{"formula": "intermetallic Co₆ZnGaSn₄", "sg": "#191", "xc": "PBEsol", "DOS within ~0.4 eV of E_F [states/eV per atom]": 1.056, "spin polarisation of the electronic states near the Fermi level [%]": -48.28, "largest on-site spin moment [μ_B]": 0.751}
{"formula": "stannite Cu₂CdSiTe₄", "sg": "#121", "case": "-3% uniaxial strain along [100]", "xc": "PET-MAD-S 1.6 (machine-learned potential)", "lowest zone-center optical phonon frequency (negative if imaginary) [1/cm]": 44.49}